Calculated properties

With DFT-PBEsol, we obtain for SbAl4PAs4 in #44 (at 8 GPa) an average volume per atom of 21.8 A^3/atom. With r2SCAN+D3(BJ), we obtain for COSe in #160 (at 4 GPa) a hole effective mass (harmonic mean over directions) of 1.563 m0.